With r²SCAN+U, we obtain for TaV2MoO6 in #146 a minimum Ta–O interatomic distance of 1.96 Å, a minimum V–O interatomic distance of 2.09 Å and a minimum Mo–O interatomic distance of 2.11 Å.
With r2SCAN, we obtain for Mg6ZrS8 in #225 a minimum Zr–S interatomic distance of 2.57 Å and a minimum Mg–S interatomic distance of 2.61 Å.
With r²SCAN+rVV10, we obtain for NH4CH2O2N in #72 a minimum H–N interatomic distance of 1.01 Å and a minimum C–O interatomic distance of 1.27 Å.
With r2SCAN, we obtain for Mg3Ag in #194 a minimum Mg–Ag interatomic distance of 2.98 Å.
With r2SCAN, we obtain for V6PdGa in #200 a closest V–V contact distance of 2.39 Å, a minimum V–Ga interatomic distance of 2.68 Å and a minimum V–Pd interatomic distance of 2.68 Å.
Calculations on Li3PuSe3 in #148 with r2SCAN yield a minimum Li–Se interatomic distance of 2.56 Å and a minimum Pu–Se interatomic distance of 2.92 Å.
Calculations on manganese aluminum germanide (MnAlGe) in #8 with r2SCAN yield a minimum Mn–Ge interatomic distance of 2.63 Å and a minimum Mn–Al interatomic distance of 2.66 Å.
Calculations on K3AcPu2S6 in #12 with r²SCAN+rVV10 yield a minimum Pu–S interatomic distance of 2.83 Å, a minimum Ac–S interatomic distance of 2.97 Å and a minimum K–S interatomic distance of 3.15 Å.
Calculations on cuspidine (Ca4Si2O7F2) with r2SCAN yield a minimum Si–O interatomic distance of 1.61 Å, a minimum Ca–O interatomic distance of 2.27 Å and a minimum Ca–F interatomic distance of 2.30 Å.
With r2SCAN, we obtain for MnFeP2 in #31 a minimum Mn–P interatomic distance of 2.27 Å and a minimum Fe–P interatomic distance of 2.28 Å.
Calculations on K3LiPu2S6 in C2/m with r²SCAN+rVV10 yield a minimum Pu–S interatomic distance of 2.70 Å, a minimum Li–S interatomic distance of 2.79 Å and a minimum K–S interatomic distance of 3.12 Å.
With r2SCAN, we obtain for V3Mn4Fe in #123 a minimum V–Mn interatomic distance of 2.53 Å and a minimum Mn–Fe interatomic distance of 2.58 Å.
With r²SCAN+rVV10, we obtain for NaYZnCl6 in P-31c a minimum Zn–Cl interatomic distance of 2.47 Å, a minimum Y–Cl interatomic distance of 2.64 Å and a minimum Na–Cl interatomic distance of 2.80 Å.
Calculations on TiV2Al3 in #65 with r2SCAN yield a closest V–V contact distance of 2.65 Å, a minimum V–Al interatomic distance of 2.71 Å, a closest Al–Al contact distance of 2.77 Å and a minimum Ti–Al interatomic distance of 2.77 Å.
With r2SCAN, we obtain for Cr2FeZnN in #123 a minimum Fe–N interatomic distance of 1.87 Å, a minimum Cr–N interatomic distance of 1.99 Å and a minimum Cr–Zn interatomic distance of 2.73 Å.
Calculations on Zr2TiNi in #99 with r2SCAN yield a minimum Ti–Ni interatomic distance of 2.55 Å, a minimum Zr–Ni interatomic distance of 2.86 Å and a minimum Zr–Ti interatomic distance of 3.00 Å.